First-principles data

Calculations on AlV₃C₂N₂ in P6̄m2 with PET-OMat-S (machine-learned potential) yield an elastic constant C11 of 476.9 GPa, an elastic constant C12 of 121.6 GPa, an elastic constant C13 of 169.2 GPa, an elastic constant C33 of 691.9 GPa and an elastic constant C44 of -197.3 GPa. With rigid-ion Morse (force field), we obtain for Sr₂ZnO₃ in P3̄m1 (remark: doubtful: the cell is unstable against strain in DFT) an elastic constant C11 of 86.18 GPa, an elastic constant C12 of 110.9 GPa, an elastic constant C13 of 65.77 GPa, an elastic constant C33 of 180.0 GPa and an elastic constant C44 of 55.83 GPa. With MACE-MPA-0 (machine-learned potential), we obtain for PdRu₇Ge₄ in P3̄m1 an elastic constant C11 of 333.5 GPa, an elastic constant C12 of 277.5 GPa, an elastic constant C13 of 173.5 GPa, an elastic constant C33 of 327.1 GPa and an elastic constant C44 of 50.87 GPa. With vdW-DF-C09, we obtain for PbInAlF₆ in P312 (remark: doubtful: the cell is unstable against strain in DFT) an elastic constant C11 of 77.94 GPa, an elastic constant C12 of 75.81 GPa, an elastic constant C13 of 25.23 GPa, an elastic constant C33 of 22.68 GPa and an elastic constant C44 of 12.94 GPa.